{"formula": "LaYGaAl", "sg": "F-43m", "case": "neutral La-on-Y antisite, 32-atom cell", "xc": "MS0", "average DOS within approximately ±0.4 eV of the Fermi level [states/eV per atom]": 0.463}
{"formula": "MoAl₅", "sg": "R3̄c", "case": "bismuth substituting for molybdenum (BiMo), 1 in 8", "xc": "OFR2", "average DOS within approximately ±0.4 eV of the Fermi level [states/eV per atom]": 0.361}
{"formula": "Y₂Ag₂Mg₃", "sg": "C2/m", "xc": "PET-MAD-S 1.6 (machine-learned potential)", "mean atomic volume [Å³/atom]": 23}
{"formula": "Mo₂RuNi", "sg": "I4/mmm", "case": "(100) surface, 3.8 Å film", "xc": "PET-OMat-S (machine-learned potential)", "surface energy per unit area [J m-2]": 2.6}
{"formula": "Sc5CO5", "sg": "C2/m", "case": "(100) surface, 9.4 Å film", "xc": "r²SCAN", "average nearest-neighbor distance [Å]": 2.087, "film thickness t from the outermost nuclear positions [Å]": 7.960, "minimum distance between any two atoms [Å]": 2.042}
{"formula": "Cd₂ZnSSe₂", "sg": "Cmc2₁", "case": "(110) surface, 12.4 Å film", "xc": "HISS", "IP [eV]": 6.4}
{"formula": "Sr₂AgZn", "sg": "P4/mmm", "case": "(110) surface, 5.4 Å film", "xc": "HSE12", "calculated VBM–CBM gap [eV]": 0.0}
{"formula": "VSnPt₂Se₈", "sg": "C2/m", "case": "2D form, 2 layers", "xc": "HSE06", "calculated VBM–CBM gap [eV]": 0.8}
{"formula": "BaSr₂La₄O₉", "sg": "R3", "xc": "MACE-MPA-0 (machine-learned potential)", "θ_D from the mean sound velocity [K]": 251.2}
{"formula": "Y₂SiSe", "sg": "R3̄m", "xc": "PET-OMat-S (machine-learned potential)", "remark": "without LO-TO splitting", "highest-frequency Γ mode without LO–TO splitting [cm⁻¹]": 299}
{"formula": "Al₅P₄Sb", "sg": "I4̄", "case": "neutral aluminum-on-antimony antisite defect (AlSb), 40-atom cell", "xc": "r²SCAN", "total magnetic moment per cell [Bohr magnetons]": 2, "highest spin magnetic moment among all atomic sites [Bohr magnetons]": 0.375}
{"formula": "SnTeS₄", "sg": "C2/m", "case": "2D form, 2 layers", "xc": "rVV10", "electron affinity [eV]": 5.5}
{"formula": "Ba₃CaRh₂O₉", "sg": "P3̄m1", "case": "nickel substituting for rhodium (NiRh), 1 in 4", "xc": "PBEsol", "remark": "doubtful", "average DOS within approximately ±0.4 eV of the Fermi level [states/eV per atom]": 0.456, "total magnetic moment per cell [Bohr magnetons]": 6.849, "highest spin magnetic moment among all atomic sites [Bohr magnetons]": 1.091}
{"formula": "ScZr₂Zn₆", "sg": "P6/mmm", "case": "(101̄0) surface, 6.4 Å film", "xc": "LDA", "average DOS within approximately ±0.2 eV of the Fermi level [states/eV per atom]": 0.965}
{"formula": "CoPd₂", "sg": "C2/m", "xc": "PBEsol", "mean atomic volume [Å³/atom]": 13}
{"formula": "NbSe₂", "sg": "P6₃/mmc", "case": "bismuth substituting for selenium (BiSe) (site 2 of 2), 1 in 32", "xc": "rVV10", "average DOS within approximately ±0.4 eV of the Fermi level [states/eV per atom]": 0.664}